Al₂As₃B in P3m1, at a pressure of 4.5 GPa | LDA | calculated smallest direct gap 0.585 eV